DFT results

Within PBEsol, VW3 [Fm-3m] is found to have a resistivity ρ at 300 K of 4.0 μΩ-cm.
In1 O1 Sr3 [Pm-3m, #221] (biaxial ε∥ = +2%, (001) plane) was studied in r2SCAN, where its resistivity ρ at 300 K equals 61.5 μΩ-cm.